Computed values

HSE06 predicts that orthorhombic MgCsH₃ has a calculated band-gap energy of 3.95 eV. r2SCAN predicts that Ge3NbN5 (P-3m1) has a ΔEf of -0.34 eV per atom. r2SCAN gives LaPo (Fm-3m, cubic) an incompressibility of 51 GPa. r2SCAN+rVV10 predicts that ScLuSbAs (R3m, rhombohedral) has a crystallographic density Dx of 7.27 g/cm³, an energy relative to competing phases of 27 meV/atom, an E_coh per atom of 5.06 eV per atom and an electronic density of states at the Fermi level N(EF) of 0.13 per eV per atom. r2SCAN predicts that AlLuCaSi₂ (Pnma, orthorhombic) has a cell volume per atom of 20.0 Å3/atom. r2SCAN gives the (1 0 0) TaRbN₂ surface (I-42d, tetragonal) a surface energy per unit area of 1.67 J m-2. r2SCAN+U predicts that CoPbSiO₄ (Cc, monoclinic) has a crystallographic density Dx of 5.88 g/cm³ and an energy relative to competing phases of 3 meV/atom. r2SCAN+rVV10 with independent particles and G0W0's gap predicts that ordered In₀.₂₅Ga₀.₇₅As (P-43m, cubic) has a difference in optical absorption threshold between polarizations of 0.00 eV, an ion-clamped dielectric constant within the independent-particle approximation (IPA) of 10.99, a maximum theoretical power conversion efficiency (PCE) of a solar absorber layer 30 nm thick of 8.6 % and a linear absorption coefficient at a wavelength of 589 nm of 6.06 per μm. r2SCAN predicts that IrCoSc₂ (Fm-3m, cubic) has a crystallographic density Dx of 8.76 g/cm³, an energy relative to competing phases of -27 meV/atom, an E_coh per atom of 5.72 eV per atom and an electronic density of states at the Fermi level N(EF) of 0.27 per eV per atom. Experiment gives NbN (NaCl type, Fm-3m) a density of 8.4 g/cm³. Experiment gives NbN (phase not stated) a cohesive energy of 7.51 eV per atom. r2SCAN gives WC-type NbN a crystallographic density Dx of 8.17 g/cm³, an energy relative to competing phases of 6 meV/atom, an E_coh per atom of 6.93 eV per atom and an electronic density of states at the Fermi level N(EF) of 0.08 per eV per atom. r2SCAN predicts that MoIn₂O₆ (P321, trigonal) has a net magnetization of 0.00 μB/atom. r2SCAN gives the (01-11) Ga₂Mn₆Ba₃KAs₈ surface (P-3m1, trigonal) a surface energy per unit area of 0.62 J m-2. r2SCAN predicts that Cs2CuNbTe4 (Fddd) (temperature: 300) has a r2SCAN BTE lattice thermal conductivity along c at 300 K of 0.17 W/m·K. r2SCAN with spin-orbit coupling, by independent particles and with the shift to HSE06's gap gives Bi12TiO20 (I23) (gap: HSE06, wavelength: 589, thickness: 500) a polarization anisotropy of the absorption onset with spin-orbit coupling of 0.00 eV, an α_SOC(589 nm) of 0 per μm, a maximum theoretical photovoltaic efficiency of a 500 nm thick absorber layer including spin-orbit coupling of 1.1 %, an independent-particle electronic dielectric constant ε∞ with SOC of 5.68 and a constringence including spin-orbit effects of 14.9. r2SCAN gives Y₄BS₃ (Pm-3m, cubic) a net magnetization of 0.00 μB/atom. r2SCAN gives Pd₃Co₂O₉ (P-1, triclinic) a ΔEf of -0.73 eV per atom. r2SCAN predicts that the (0 1 2) B₂CN surface (Pmma, orthorhombic) has a surface energy per unit area of 2.23 J m-2. r2SCAN gives ReMoScC₃ (P6₃mc, hexagonal) a shear modulus G of 194 GPa and an elastic modulus (E) of 482 GPa. r2SCAN predicts that rock-salt YSb (Fm-3m) has a shear modulus G of 40 GPa and an elastic modulus (E) of 100 GPa. r2SCAN+U predicts that W₃Si₂O₁₂ (C2/c, monoclinic) has a ΔEf of -2.42 eV per atom. r2SCAN predicts that Y5Ru2Bi (I4/mcm) has a cell volume per atom of 25.8 Å3/atom. HSE06 gives KCa3GaAl2Ge3O14 (Cm) a calculated band-gap energy of 4.95 eV. r2SCAN gives Al₄AuLi₃Te₈ (P-4, tetragonal) a calculated band-gap energy of 2.03 eV. derived from Berry phases for the Born charges (r2SCAN+U) predicts that WPuO₆ (R-3, rhombohedral) has a max. principal BEC of W of 11.93 e. r2SCAN+D4 predicts that Bi₂Y₂Te₃ (R-3m, rhombohedral) has a cell volume per atom of 35.5 Å3/atom. r2SCAN gives TaAgLi₂Te₄ (P2/m, monoclinic) an incompressibility of 38 GPa. r2SCAN+U predicts that the (001) surface of FeSn2SbO8 (P2) has a surface energy per unit area of 2.70 J m-2. PBEsol+U, of the electrons alone, at long wavelengths gives Nb₃Ti₃Fe₂Ba₇KO₂₄ (R3m, rhombohedral) a n_max − n_min of 0.031 and an index of refraction (n) of 2.480. HSE06 with spin-orbit coupling where it matters, averaged at 300 K, over all directions predicts that VTl₃O₄ (Imm2, orthorhombic) has an average hole effective mass (HSE06) of 0.91 m0. r2SCAN+rVV10 gives In₅CuK₄Se₁₀ (Cc, monoclinic) an incompressibility of 23 GPa. r2SCAN predicts that TiGe₂ (P6₂22, hexagonal) has a shear modulus G of 100 GPa and an elastic modulus (E) of 236 GPa. r2SCAN+U predicts that CuKO₂ (P4/mbm, tetragonal) has a shear modulus G of 29 GPa and an elastic modulus (E) of 74 GPa.